| Formula | Case | Theory | Remark | Hf 4f7/2 core-level shift with respect to the substrate line [eV] |
|---|---|---|---|---|
| clean (-111)-oriented monoclinic HfO2 surface | surface Hf atom (bonded to 6 O, and to N of the adsorbate; 1.3 Å below the adsorbate-free surface's top heavy atom; one of 2 alike) beside reacted benzotriazole (split into C6H4N3 (on Hf) and H (on O)), coverage 0.76 × 10¹⁴ cm⁻² | HSE06 ΔSCF on r2SCAN+rVV10 geometries | its lab check passed, but had no case like this; other products may be lower; less sure for a transition metal in a compound | -0.05 |